Computed values

SnV2O6 in P-31m, Li_{i}⁰ center, 27-atom host supercell by HSE12s => total magnetization of the cell 7 μ_B, largest on-site spin moment 0.990 μ_B
CrCa3N3 in Cmcm, V_{Ca}⁰ center (site 1 of 2), 28-atom host supercell by DFT (PBEsol) => near-Fermi-level density of states (DOS, window half-width ≈ 0.4 eV) 0.384 states/eV per atom, DOS spin polarization near E_F 24.37 %, total magnetization of the cell 1.497 μ_B
ordered Ta0.5Nb1.5C in Pmn21, V_{C}⁰ center (next to 4 Nb and 2 Ta), 24-atom supercell, referenced to the pure elements by PET-OMat-S (machine-learned potential) => defect formation energy 2.78 eV
(100)-oriented Pt4La4Sr surface in I4/m, 19.1 Å slab by BEEF-vdW => theoretical bandgap energy 0.00 eV
Ga2AlZn3Hf in C2/m by r2SCAN meta-GGA => enthalpy of formation -0.18 eV per atom
In4AlP2Sb3 in Imm2, (010) surface, 6.6 Å film by HSE06 hybrid DFT => mean nearest-neighbour distance 2.649 Å, separation of the film's two opposite outermost atomic planes 5.200 Å, shortest interatomic distance 2.459 Å
ReWS3Se in Cm by r²SCAN+D3(BJ) => length of lattice vector a 12.72 Å, cell length b 3.197 Å, length of lattice vector c 5.517 Å, density 8.158 g/cm³, mean nearest-neighbour distance 2.403 Å, cell angle beta (conventional cell) 98.43 degrees
Zr2TaSe2S3Te in Cm by HSE06+D3(BJ) => theoretical bandgap energy 0.00 eV
Hf2ZrCrN4 in Pmmm by TM => theoretical bandgap energy 0.00 eV
M-type TaGdO4, Re_{Ta} center, 25% Re-doped by r2SCAN meta-GGA => total magnetization of the cell 30 μ_B, largest on-site spin moment 6.945 μ_B
Zn5YMg7 in Cm, V_{Mg}⁰ center (next to 6 Mg, 2 Y and 4 Zn), 26-atom supercell, referenced to the pure elements by r2SCAN meta-GGA => defect formation energy 0.84 eV
(11-20)-oriented CdK2Rb2P2 surface in R-3m, 5.8 Å slab by HSE06 hybrid DFT => mean nearest-neighbour distance 2.890 Å, separation of the film's two opposite outermost atomic planes 3.839 Å, shortest interatomic distance 2.395 Å